Computed values

With RPBE on rescaled r²SCAN geometries, we obtain for a nitrogen interstitial defect in hexagonal Ta2AlC (space group P63/mmc, no. 194) (N2 partial pressure of 1 bar, provided no compound precipitates) (remark: not checked against measurements; beyond the dilute limit, so only a formal value) a log10 of the equilibrium concentration of dissolved N in atoms per host atom at 100 °C of 7.3, a log10 of the equilibrium concentration of dissolved N in atoms per host atom at 400 °C of 1.7 and a log10 of the equilibrium concentration of dissolved N in atoms per host atom at 800 °C of -0.8.
Calculations on interstitial N in Au (space group Fm-3m) (under 1 bar of N2, if no compound forms) with RPBE on rescaled r²SCAN geometries (remark: the same calculation in r2SCAN missed its lab check on heats of solution) yield a log10 of the equilibrium concentration of dissolved N in atoms per host atom at 100 °C of -59.0, a log10 of the equilibrium concentration of dissolved N in atoms per host atom at 400 °C of -34.5 and a log10 of the equilibrium concentration of dissolved N in atoms per host atom at 800 °C of -23.1.
Calculations on a nitrogen interstitial defect in cubic TiC (space group Fm-3m, no. 225) (kick-out configuration with N on the C site, in equilibrium with 1 bar N2, provided no compound precipitates) with r²SCAN+rVV10 on rescaled r²SCAN geometries (remark: not checked against measurements; the lowest interstitial has a host atom off its site, which may take a high barrier to reach; in the undisturbed crystal it would dissolve less, bind to vacancies much more strongly and perhaps move faster) yield a log10 of the equilibrium concentration of dissolved N in atoms per host atom at 100 °C of -17.2, a log10 of the equilibrium concentration of dissolved N in atoms per host atom at 400 °C of -11.1 and a log10 of the equilibrium concentration of dissolved N in atoms per host atom at 800 °C of -8.1.